We ran HISS on interstitial oxygen close to the interface of o-Hf0.5Zr0.5O2(100) with amorphous Al2O3 (0.6 Å into the orthorhombic Hf0.5Zr0.5O2 from interface 1, bonded to 1 Hf + 1 O + 1 Zr at charge 0, bonded to 2 Al + 1 Hf + 1 Zr at charge -2) (remark: one site in one model; shallow levels aren't counted; the defect moves or rebonds away from this site; its depth differs with its charge) and found that its favoured charge state with the Fermi level at the valence band edge of orthorhombic Hf0.5Zr0.5O2 is 0.00 e and its stable charge state (EF at CBM of orthorhombic Hf0.5Zr0.5O2) is -2 e.